At the r2SCAN+D3(BJ) level, lithium at the cadmium position (site 2 of 4) in monoclinic Cd4GeSe6 (space group Cc, no. 9) (1 in every 16 substituted) (remark: doubtful: it includes the strain energy of another functional's geometry) shows a substitution energy of 0.1 eV.
At the N12 level, antimony at the zinc position (site 1 of 2) in tetragonal Zn3CdS4 (space group P-4m2, no. 115) (1 in every 12 substituted) (remark: doubtful: it includes the strain energy of another functional's geometry) shows a substitution energy of 3.6 eV.
According to r2SCAN+rVV10, silver at the rhodium position in cubic GaRhVTi (space group F-43m, no. 216) (1 in every 8 substituted) has a substitution energy of 3.3 eV.
At the r²SCAN level, germanium at the indium position (next to 4 As) in rhombohedral Ga4In3P3As4 (space group R3m, no. 160) (1 in every 9 substituted) (remark: doubtful: the k-mesh, or the interpolation on it, may be too coarse) shows a substitution energy of 1.1 eV.
At the HSE level, copper at the gold position in tetragonal Au2NiSc3 (space group P4/mmm, no. 123) (1 in every 8 substituted) shows a substitution energy of 1.0 eV.
At the GGA-PBEsol level, boron at the carbon position (next to 2 Ge and 2 Si) in monoclinic Ge3Si7C2 (space group Cm, no. 8) (1 in every 6 substituted) shows a substitution energy of -0.6 eV.
According to SCAN+rVV10, tin at the antimony position (next to 1 Al and 3 In) in trigonal AlInPSb (space group P3m1, no. 156) (1 in every 18 substituted) (remark: doubtful: it includes the strain energy of another functional's geometry) has a substitution energy of 0.3 eV.
According to r2SCAN+D3(BJ)-ATM, N substituting for S (site 5 of 7) in W3Mo2S7Se3 (space group Cm) (1 in 14) (remark: doubtful) has a substitution energy of 1.7 eV.
According to PBEsol+D3(BJ), Ag substituting for Hg (next to 2 Se and 2 Te) in Cd3Hg2Se4Te (space group P1) (1 in 6) (remark: doubtful: it includes the strain energy of another functional's geometry) has a substitution energy of 0.9 eV.
According to r2SCAN+rVV10, Ni substituting for Si in beta-ZrSi (space group Cmcm) (1 in 12) has a substitution energy of 0.8 eV.
At the DFT-LDA level, bromine at the iodine position (next to 1 Ca and 2 Sr) in monoclinic CaSrI4 (space group P2/m, no. 10) (1 in every 16 substituted) shows a substitution energy of -0.5 eV.
According to r²SCAN, P substituting for O (next to 1 Hf and 2 Ti) in HfTi2GeO8 (space group Immm) (1 in 32) (remark: doubtful: two programs disagree under PBEsol) has a substitution energy of 7.6 eV.
According to HSE, hafnium at the tantalum position in tetragonal W3Ta2Ti (space group P4/mmm, no. 123) (1 in every 8 substituted) has a substitution energy of 1.0 eV.
At the SevenNet-l3i5 (machine-learned potential) level, zinc at the gallium position (site 1 of 2) in tetragonal Ga2FeRu4Mn (space group P4/mmm, no. 123) (1 in every 8 substituted) shows a substitution energy of 0.8 eV.
At the r2SCAN+rVV10+SOC level, silver at the gold position in orthorhombic Au2Y7Te2 (space group Imm2, no. 44) (1 in every 6 substituted) (remark: doubtful: it includes the strain energy of another functional's geometry) shows a substitution energy of 1.6 eV.
At the MACE-MPA-0 (machine-learned potential) level, Sb substituting for Bi in BaPd4Bi2 (space group P42/mnm) (1 in 8) shows a substitution energy of -0.6 eV.
At the DFT-LDA level, bismuth at the niobium position in a sheet of NbS2 (1 in every 12 substituted) (remark: doubtful: it includes the strain energy of another functional's geometry) shows a substitution energy of 4.0 eV.
According to GGA-PBEsol, Pb substituting for In in Hf6FeIn2 (space group P-62m) (1 in 6) (remark: doubtful) has a substitution energy of 0.0 eV.
At the mBEEF level, antimony at the tin position (site 2 of 3) in tetragonal Sn4IrRh3Ba2 (space group P-4m2, no. 115) (1 in every 16 substituted) (remark: doubtful: it includes the strain energy of another functional's geometry) shows a substitution energy of -0.3 eV.
At the HSE level, molybdenum at the copper position in cubic Cu3AsS4 (space group P-43m, no. 215) (1 in every 12 substituted) (remark: doubtful: it includes the strain energy of another functional's geometry) shows a substitution energy of 0.7 eV.
At the PET-OMat-S (machine-learned potential) level, titanium at the scandium position in monoclinic RuSc2LiO6 (space group P21/c, no. 14) (1 in every 8 substituted) (remark: not the ground state) shows a substitution energy of 0.5 eV.
At the PET-MAD-S 1.6 (machine-learned potential) level, potassium at the cesium position in tetragonal Cs2SbOF5 (space group I4mm, no. 107) (1 in every 8 substituted) shows a substitution energy of 0.3 eV.
At the r2SCAN+D3(BJ)-ATM level, tin at the arsenic position in tetragonal Ir2SrAs2 (space group I4/mmm, no. 139) (1 in every 10 substituted) shows a substitution energy of 0.6 eV.
According to rev-vdW-DF2, Pb substituting for Si in CsCl-type RuSi (space group Pm-3m) (1 in 16) has a substitution energy of 4.4 eV.
According to HSE, aluminum at the magnesium position in trigonal ZnYMg (space group P31m, no. 157) (1 in every 9 substituted) (remark: doubtful: it includes the strain energy of another functional's geometry) has a substitution energy of -0.6 eV.
At the r2SCAN+D3(BJ)-ATM level, Cs substituting for K in K2B2ZrO6 (space group R-3m) (1 in 8) shows a substitution energy of 0.6 eV.
At the GGA-PBEsol level, lead at the silver position in monoclinic AgPt2B (space group P21/m, no. 11) (1 in every 8 substituted) shows a substitution energy of 0.6 eV.
According to N12, phosphorus at the selenium position in monoclinic Ge4SeTe3 (space group Cm, no. 8) (1 in every 4 substituted) has a substitution energy of 0.9 eV.
According to HSE, Ba substituting for Ac in K2AcBiSe4 (space group P2/m) (1 in 4) has a substitution energy of 2.6 eV.
According to vdW-DF-cx, chlorine at the selenium position (site 3 of 6) in triclinic Ga3In5Te2Se6 (space group P1, no. 1) (1 in every 12 substituted) (remark: doubtful: it includes the strain energy of another functional's geometry) has a substitution energy of 0.5 eV.
At the PET-MAD-S 1.6 (machine-learned potential) level, zinc at the gallium position in tetragonal Al4GaAs2Sb3 (space group I-4m2, no. 119) (1 in every 5 substituted) shows a substitution energy of 0.3 eV.
According to PET-OMAD-S+D3(BJ) (machine-learned potential), scandium at the hafnium position in orthorhombic PtHfSi (space group Pnma, no. 62) (1 in every 8 substituted) has a substitution energy of -0.3 eV.